Calculated properties

O2 as a molecular interstitial in an amorphous oxide with cation composition In:Ga = 2:1, charge 0, as a triplet O2 molecule, with O bonded to In at 2.62 Å, and O bonded to no metal by r2SCAN (remark: a learned potential made the glass) => O–O bond distance 1.215 Å, highest harmonic LVM wavenumber of the defect in a rigid host 1486 cm-1, ⟨q_Bader⟩ of those O atoms -0.07 e
an interstitial O2 molecule in amorphous In-Ga-Zn oxide (In:Ga:Zn = 10:1:1), charge -1, as a superoxide ion, with O bonded to In at 2.30 Å, Zn at 2.33 Å, In at 2.35 Å, and O bonded to Zn at 2.13 Å, In at 2.25 Å by r2SCAN (remark: a learned potential made the glass) => O–O bond distance 1.333 Å, highest harmonic LVM wavenumber of the defect in a rigid host 1077 cm-1, ⟨q_Bader⟩ of those O atoms -0.42 e
+2 charged peroxide defect (self-trapped holes) in amorphous indium gallium zinc oxide (In:Ga:Zn = 5:1:6), charge +2, as a peroxide ion, with O bonded to Zn at 1.99 Å, Zn at 2.07 Å, Zn at 2.43 Å, and O bonded to Zn at 1.91 Å, In at 2.32 Å, Zn at 2.46 Å by r2SCAN (remark: a learned potential made the glass; the holes would rather be in the valence band) => O–O bond distance 1.508 Å, highest harmonic LVM wavenumber of the defect in a rigid host 831 cm-1, ⟨q_Bader⟩ of those O atoms -0.71 e
self-trapped holes (peroxide, charge state +2) in amorphous In-Ga-O (In:Ga = 1:1), charge +2, as a peroxide ion, with O bonded to In at 2.20 Å, In at 2.30 Å, In at 2.30 Å, and O bonded to Ga at 1.99 Å, In at 2.16 Å by r2SCAN (remark: a learned potential made the glass) => O–O bond distance 1.507 Å, highest harmonic LVM wavenumber of the defect in a rigid host 850 cm-1, ⟨q_Bader⟩ of those O atoms -0.72 e